First-principles data

Task: estimate the HSE06 result for interstitial Ti in zinc-blende GaAs (charge +2, spin 1, about C3v symmetry, nucleus: As with 4 Ga at 2.38 to 2.47 Å, 5.05 Å from the atom with the most spin, mean of 3 alike) (remark: the isotropic part lacks core polarization; in a test radical the isotropic part was over 25% off the all-electron value).
Answer: A_iso(⁷⁵As) 11.0 MHz and ⁷⁵As dipolar hyperfine coupling A_dip (A∥ = A_iso + 2A_dip) -0.24 MHz